DFT results

bixbyite indium(III) oxide [Ia$\bar{3}$], magnesium at the indium position paired with zinc at the indium position (MgIn–ZnIn), charge 0, on the In site with 6 O at 2.13 to 2.23 Å, atom: Mg with 6 O at 2.04 to 2.12 Å, part of the defect; HSE06 ΔSCF on r2SCAN geometries (remark: such values missed their lab check, which had only other elements; the frozen core may make Mg's shifts 10 to 20% too large); Mg 2p core-level binding energy shift relative to substitutional Mg on the In site in charge state -1: 0.40 eV
monoclinic hafnia [P2$_{1}$/c], indium at the hafnium position paired with magnesium at the hafnium position (InHf–MgHf), charge -1, atom: Mg with 7 O at 2.03 to 2.31 Å, part of the defect; HSE06 ΔSCF on r2SCAN geometries (remark: such values missed their lab check, which had only other elements; the frozen core may make Mg's shifts 10 to 20% too large); Mg 2p core-level binding energy shift relative to substitutional Mg on the Hf site in charge state -2: 0.46 eV